Computed values

Compound, Space group, Theory, Remark, Bulk/shear modulus ratio, Longitudinal wave speed cL [km/s], Transverse sound velocity [km/s], vm [km/s], ΘD [K], Minimum phonon thermal conductivity [W/(m·K)]
AgAl2Te4, P-42m, r2SCAN+rVV10, "metallic, and in good metals electrons carry most of the heat", 2.89, 3.16, 1.53, 1.72, 163, 0.35
InAg2Ca3, #65, DFT (r2SCAN), "metallic, and in good metals electrons carry most of the heat", 1.95, 3.75, 2.07, 2.31, 232, 0.50
YBi3Cr4O12, Pm, r2SCAN+U, -, 2.11, 6.27, 3.38, 3.77, 497, 1.4
Ca2NI, P63/mmc, DFT (r2SCAN), -, 1.54, 5.06, 2.99, 3.31, 348, 0.76